First-principles data

Mg2HgSnSe4 (Pmm2)
functional: PBEsol
softest optical mode frequency at q = 0 (negative if unstable): 34.61 cm-1